Computed values

Compound  Case  Theory  Remark  ⁶⁷Zn quadrupolar coupling constant C_Q [MHz]
InGaZnO4 in a low-density amorphous state at 5.53 g/cm³  Zn atom (bonded to 3 O and 1 H; to 4 O without the defect; 1.78 Å from the defect) at an O vacancy holding one H (charge +1; as H on metal; the missing O was bonded to 1 Ga and 3 Zn; nearest metals Ga at 1.9 Å, Zn at 2.1 Å, Zn at 2.7 Å, Zn at 3.3 Å and Zn at 3.4 Å)  LAK on r²SCAN geometries  such values missed their lab check; a learned potential made the glass  29.1